Calculated properties

| Formula | Space group | Case | Theory | Mean atomic volume [Å^3/atom] |
|---|---|---|---|---|
| Co4MgGe | P-6m2 | - | PW91 | 12 |
| FeNiB | Ima2 | +3.6% biaxial strain in the (001) plane | PBEsol | 9 |
| Ge2SbGaTe5 | P3m1, #156 | (0001) in-plane biaxial strain of +1.6% | rev-vdW-DF2 | 29 |
| CaIn2 | P63/mmc, #194 | - | MACE-MPA-0 (machine-learned potential) | 27 |
| SnSiGe2 | P3m1 | -2% biaxial strain in the (0001) plane | PBE | 25 |
| ordered GaP0.5Sb0.5 | P-4m2, #115 | P-4m2-type order, 17% pairs of dissimilar atoms | SevenNet-0 (machine-learned potential) | 25 |
| Cs2HgGeCl6 | Amm2, #38 | - | r2SCAN | 31 |
| MoVS4 | P-6m2, #187 | (0001) in-plane biaxial strain of +1% | LDA | 17 |